First-principles data

formula & space group & system & method & remark & result \\
\hline
gaseous CaI & - & name: calcium monoiodide & binary-encounter-Bethe (BEB) theory on G0W0 levels//ωB97X-D3(BJ) & not checked against measurements & energy of the electron-impact ionisation cross-section maximum 40 eV \\
HfO2 (hafnia) & Pca21 & nearest-neighbor H(i)–Ti(Hf) pair, charge +1, C1 symmetry, local vibrational mode: the 3rd highest of 3, a bend or wag of H across its bond to O & DFT-r2SCAN & - & harm. freq. 856 cm⁻¹ \\
Rh(C2H4)2(acac) adsorbed on Rh(211) precovered with 1.7 acac per nm² & - & 1.78 nm² cell, acac: acetylacetonate & r2SCAN+rVV10//rev-vdW-DF2 & the same calculation in rev-vdW-DF2 missed its lab check on clean surfaces; the slab's lower magnetic state isn't used; it binds differently on the clean surface & change in adsorption energy relative to the clean surface (positive = weaker binding) 1.36 eV \\
RuO2 (ruthenium(IV) oxide) & P42/mnm & He(i) migration, fast axis [001], p(He) = 1 bar, dilute-limit approximation, compound formation neglected & r2SCAN + harmonic transition-state theory & not checked against measurements; run without spin, though r2SCAN would give the crystal moments; rough, as the barrier is comparable to kT & log₁₀ of the permeability Φ (atoms m⁻¹ s⁻¹) at 100 °C -15.4; log₁₀ of the permeability Φ (atoms m⁻¹ s⁻¹) at 400 °C -1.5; log₁₀ of the permeability Φ (atoms m⁻¹ s⁻¹) at 800 °C 4.9 \\
monoclinic ZrO2 & P21/c & Co on Zr's site, charge 0, spin 5/2, about C1 symmetry, nucleus: Zr with 7 O at 2.05 to 2.26 Å, 3.8 Å from the atom with the most spin & DD-PBE0 on HSE06 geometries & not checked against measurements & quadrupole interaction constant eQV_zz/h for zirconium-91 -29.0 MHz \\
amorphous In-Ga-Zn oxide (In:Ga:Zn = 3:1:2) & - & Zn atom (bonded to 4 O; 3.25 Å from the defect) at an O vacancy holding one H (charge +1; as H on metal; the missing O was bonded to 1 In and 2 Zn; nearest metals Zn at 1.9 Å, Zn at 2.0 Å, In at 2.1 Å, In at 3.3 Å and Ga at 3.4 Å) & LAK on r2SCAN geometries & such values missed their lab check; a learned potential made the glass & ⁶⁷Zn C_Q -31.5 MHz \\
otherwise H-covered Si(001)-2×1 & - & band of the Ge-C stretch of CH3 bonded to Ge (one mode per cell) at the reacting site after the step SiH3CH3(g) → SiH3* + CH3* (at the two atoms of one dimer (bare Ge and bare Ge)), 2.4 nm² cell & DFT-PBEsol & the product may have lower forms & average bond length for the stretching mode 1.966 angstrom \\
reaction MoO2(acac)2* → MoO2(acac)* + acac* on Mo(110) precovered with 24.0 B per nm² & - & 1.75 nm² cell, acac: acetylacetonate & RPBE//rev-vdW-DF2 & a ligand has nearly left the adsorbed molecule; the search may have missed a lower arrangement of the layer; the saddle is mainly another motion than the bond's breaking & energy barrier for the surface reaction from the adsorbed initial state 1.43 eV \\
CuAu-I ordered InGaAs2 & P-4m2 & nearest-neighbor Zn(Ga)–Si(In) pair, In and Ga in alternate (001) planes (the real alloy is mostly random), charge 0, C1 symmetry, local vibrational mode: the 3rd highest of 3 & DFT-r2SCAN & - & fraction of the mode's kinetic energy localized on the defect's Si atom 0.82; kinetic energy distribution (KED) fraction for the more strongly contributing of 2 As atoms located 2.43 Å from the defect Si 0.09; mode kinetic energy fraction on As at 2.43 Å from the defect Si atom (lower value of 2 such neighbors) 0.05; polar angle θ of the displacement relative to c (defect Si) 57 degrees \\
reaction Al(N(CH3)2)3* + ZrCpCl3* → Al(N(CH3)2)3Cl* + ZrCpCl2* on Al-terminated D023-ZrAl3(110) & - & - & optB88-vdW//rev-vdW-DF2 & the same calculation in rev-vdW-DF2 missed its lab check & barrier height from the separately adsorbed reactants 1.10 eV \\
reaction Ru(chd)(CO)3* → Ru(cyclo[CH2CHCHCHCHCH])(CO)3* + H* on Ru/Si-terminated CsCl-type RuSi(110) & - & chd: 1,3-cyclohexadiene & harmonic transition-state theory on rev-vdW-DF2 & this method missed its lab check on barriers; an adsorbate's ring lies on the surface, and has nearly left its metal; the barrier may be too low, as DFT didn't follow the whole path; the barrier may be far too high, as the path may not begin at the reactant's lowest pose & log₁₀(k_−1/s⁻¹), reverse step, per site with θ = 1 for each reacting adsorbate, T = 300 °C -3.5 \\
WSe2 (tungsten diselenide) & - & PKA on the Se sublattice, 2H stacking, CN = 3 (W), N = 150 atoms, T = 0 K, lattice from r2SCAN+rVV10, recoil tilted ~3° from [10-10], 65° from the vector to a bonded atom, impact parameter b = 1.5 Å for the W 3.9 Å downrange, E_PKA = 51.4 eV, single run & RPBE on r2SCAN geometries & not checked against measurements & total formation energy of the relaxed residual defects 7.36 eV \\